Simulation summary

BaSrIn2 [Fm-3m] / r²SCAN / 5p orbital population per Ba atom (occupied states) 5.9 / occupied Ba 5p band centre relative to E_F -13.87 eV / 5s orbital population per In atom (occupied states) 1.7 / occupied In 5s band centre relative to E_F -5.08 eV / 5p orbital population per In atom (occupied states) 2.6 / occupied In 5p band centre relative to E_F -1.11 eV
K2PtTeS [Imm2] / r2SCAN+rVV10 / 3p orbital population per K atom (occupied states) 6.0 / K 3p-band center vs. VBM (occupied states) -14.13 eV / 5d orbital population per Pt atom (occupied states) 8.9 / Pt 5d-band center vs. VBM (occupied states) -2.50 eV / 5s orbital population per Te atom (occupied states) 1.8 / Te 5s-band center vs. VBM (occupied states) -10.98 eV